Compound & Space group & System & Theory & Remark & Result \\
\hline
Mg5InGa6Al3Te20 & C2 & - & r²SCAN & - & shear modulus 17 GPa; Young's modulus 43 GPa \\
YZrGa4 & I-4m2 & pair: Y Zr & a learned potential & - & cost of the cheapest exchange of two atoms by a learned potential, in cells that it relaxed and DFT didn't -0.05 eV; height of the lowest other order in the smallest cells, or in any if it lies clearly below the crystal, by a learned potential, in cells that it relaxed and DFT didn't -7 meV per atom \\
Ba6OSe2F6 & P-31m & (2-1-11) surface & r²SCAN & on (2−1−11), next to Ba and O & energy of H2's fragments side by side in r2SCAN -0.75 eV \\
BeAlAsTe & Pca21 & Ge on As's site & the study of a defect (r2SCAN, against HSE06's band edges) & - & defect's formation energy in mid-gap, under the growth that favours it 0.46 eV \\
Hf$_{5}$Ta$_{2}$C$_{6}$O$_{2}$ & #166 & - & r²SCAN & - & formation energy -1.49 eV per atom \\
RbTi$_{10}$O$_{3}$N$_{8}$ & #166 & - & r2SCAN+rVV10 & - & density 5.43 g/cm³; energy above competing phases 46 meV/atom; cohesive energy 6.59 eV/atom; states at Fermi level 0.44 per eV per atom \\
half-Heusler TiCoSb & #216 & - & GGA-PBEsol & - & formation energy -0.71 eV per atom \\
FePd & #12 & - & r²SCAN & - & density 9.81 g/cm³; energy above competing phases 63 meV/atom; cohesive energy 4.45 eV/atom; states at Fermi level 0.54 per eV per atom \\
AgCu$_{4}$ZnO$_{8}$ & #119 & - & r²SCAN & - & net magnetic moment 0.00 μB per atom \\
Pr$_{3}$Ru$_{4}$Ge$_{13}$ & #223 & - & r²SCAN & 4f moments left out & net magnetic moment 0.00 μB per atom \\
NaMg$_{2}$AlTe$_{4}$ & #111 & - & HSE & - & calculated least direct gap 2.44 eV; calculated band gap with spin-orbit coupling 2.23 eV \\
Y2FeIr5B2 & P4/mbm & - & r²SCAN & - & shear modulus 98 GPa; Young's modulus 255 GPa \\
ScAlF$_{6}$ & #148 & - & r²SCAN & - & mean surface energy of the equilibrium shape 0.86 J/m²; share of the equilibrium shape on its main form of face 62 %; flatness of the equilibrium shape 1; elongation of the equilibrium shape 1.04; sphericity of the equilibrium shape 0.90; formation energy of a 5 nm particle -3.975 eV per atom \\
CdZn$_{2}$S$_{3}$ & #36 & - & HSE & - & calculated band gap 2.86 eV \\
SrCuScS3 & Cmcm & neutral S vacancy, S-rich & r²SCAN & - & formation energy 3.67 eV \\
Ta$_{3}$Ge & #86 & (210) face & r²SCAN & perhaps lowered by a distortion & surface energy 2.50 J/m² \\